Computed values

With vdW-DF-cx, we obtain for HfFePd6 (P4/mmm) a net magnetic moment μ of 0.54 μ_B/atom.

Calculations on tetragonal FeMoS4Cl (P4/nmm, no. 129) with hybrid DFT (HSE06) yield a net magnetic moment μ of 0.00 μ_B/atom.